DFT results

GaSe-type In2SSe bilayer in AbbA CbbC stacking with the layers facing each other through their Se planes, each layer Se-In-In-S from the interface outward, site letters run upward through the stack, cations lowercase and anions uppercase; DFT-LDA (remark: not checked against measurements); valence band maximum with respect to the top-surface vacuum level -6.049 eV; conduction-band minimum (CBM) measured from the upper-surface vacuum level -4.918 eV
pair of identically oriented GaS monolayers stacked as AbbA BccB, under -2% biaxial strain, stacking listed bottom to top, anions in uppercase; DFT-LDA (remark: not checked against measurements); valence band maximum with respect to the top-surface vacuum level -6.221 eV; conduction-band minimum (CBM) measured from the upper-surface vacuum level -4.057 eV
antiparallel-stacked CaI2 bilayer in the AbC AcB configuration, site letters run upward through the stack, cations lowercase and anions uppercase; HSE06 on r2SCAN+rVV10 geometries (remark: not checked against measurements); VBM at Γ relative to the vacuum level above -7.359 eV; projected weight of the highest-energy valence band state on layer 1 from the bottom 44 %; projected weight of the highest-energy valence band state on layer 2 from the bottom 56 %; E_CBM at M w.r.t. the vacuum above the top surface -2.467 eV; layer 1 character of the conduction-band minimum (bottom layer = 1) 57 %; layer 2 character of the conduction-band minimum (bottom layer = 1) 43 %
antiparallel bilayer of H-WTe2 on HfS2 in AbC AcA stacking, stacking listed bottom to top, anions in uppercase, layers strained to a common in-plane lattice constant; rev-vdW-DF2 (remark: not checked against measurements; rough, as the gap is nearly or fully closed); valence band maximum with respect to the top-surface vacuum level -4.961 eV; conduction-band minimum (CBM) measured from the upper-surface vacuum level -4.977 eV
a bilayer of MoSiGeN4 (N-Si-N-Mo-N-Ge-N from the bottom) on WSi2N4 in AbBcBbA CaAbAaC stacking, sites lettered from the bottom, anions in capitals, strained to a common lattice; optB86b-vdW (remark: not checked against measurements); valence band maximum with respect to the top-surface vacuum level -5.934 eV; conduction-band minimum (CBM) measured from the upper-surface vacuum level -4.474 eV
bilayer of BiTeCl (Te-Bi-Cl from the bottom) in AbC AcB stacking, site letters run upward through the stack, cations lowercase and anions uppercase; r2SCAN+rVV10 (remark: not checked against measurements); vacuum-aligned VBM (upper-side vacuum as zero, at 0.28 of the Γ-to-K path) -7.105 eV; projected weight of the highest-energy valence band state on layer 1 from the bottom 3 %; projected weight of the highest-energy valence band state on layer 2 from the bottom 97 %; conduction band minimum at Γ relative to the top vacuum level -5.897 eV; layer 1 character of the conduction-band minimum (bottom layer = 1) 95 %; layer 2 character of the conduction-band minimum (bottom layer = 1) 5 %
an antiparallel bilayer of MgCl2 on PtS2 in AbC AcB stacking, sites lettered from the bottom, anions in capitals, strained to a common lattice; r2SCAN+rVV10 (remark: not checked against measurements); vacuum-aligned VBM (upper-side vacuum as zero, at 0.25 of the Γ-to-K path) -6.477 eV; projected weight of the highest-energy valence band state on layer 1 from the bottom 98 %; projected weight of the highest-energy valence band state on layer 2 from the bottom 2 %; lowest conduction-band energy referred to the vacuum above (at 0.46 of the way from the zone centre to M) -4.486 eV; layer 1 character of the conduction-band minimum (bottom layer = 1) 99 %; layer 2 character of the conduction-band minimum (bottom layer = 1) 1 %